First-principles data

Within r²SCAN+rVV10, orthorhombic La2 P1 Se1 [Pmmn] is found to have a 400–700 nm absorption cross section per volume of a sphere in water in the small-particle limit of 8.5 μm²/μm³ and a 700–1350 nm absorption cross section per volume of a sphere in water in the small-particle limit of 24 μm²/μm³.
Within DFT-r2SCAN, PrRh3B2 [P6/mmm] is found to have a 400–700 nm absorption cross section per volume of a sphere in water in the small-particle limit of 17 μm²/μm³ and a 700–1350 nm absorption cross section per volume of a sphere in water in the small-particle limit of 4.1 μm²/μm³.
Within DFT-r2SCAN, La2MgZr [P4/mmm] is found to have a 400–700 nm absorption cross section per volume of a sphere in water in the small-particle limit of 16 μm²/μm³ and a 700–1350 nm absorption cross section per volume of a sphere in water in the small-particle limit of 3.6 μm²/μm³.
BaCa2Mg [I4/mmm] was studied in DFT-r2SCAN, where its 400–700 nm absorption cross section per volume of a sphere in water in the small-particle limit equals 44 μm²/μm³ and its 700–1350 nm absorption cross section per volume of a sphere in water in the small-particle limit equals 7.2 μm²/μm³.
orthorhombic Y-Mn-Al compound YMnAl [Imma] was studied in DFT-r2SCAN, where its 400–700 nm absorption cross section per volume of a sphere in water in the small-particle limit equals 20 μm²/μm³ and its 700–1350 nm absorption cross section per volume of a sphere in water in the small-particle limit equals 5.7 μm²/μm³.
tetragonal Y-Pt-Cu-Au compound Y2Pt5Cu2Au [P4/mbm] was studied in DFT-r2SCAN, where its 400–700 nm absorption cross section per volume of a sphere in water in the small-particle limit equals 13 μm²/μm³ and its 700–1350 nm absorption cross section per volume of a sphere in water in the small-particle limit equals 4.2 μm²/μm³.
cubic Mn-Cu-Au-Zn compound MnCuAuZn [F-43m] was studied in DFT-r2SCAN, where its 400–700 nm absorption cross section per volume of a sphere in water in the small-particle limit equals 31 μm²/μm³ and its 700–1350 nm absorption cross section per volume of a sphere in water in the small-particle limit equals 2.1 μm²/μm³.
Within DFT-r2SCAN, monoclinic Ca-Au-Zn compound CaAu2Zn3 [C2/m] is found to have a 400–700 nm absorption cross section per volume of a sphere in water in the small-particle limit of 20 μm²/μm³ and a 700–1350 nm absorption cross section per volume of a sphere in water in the small-particle limit of 2.7 μm²/μm³.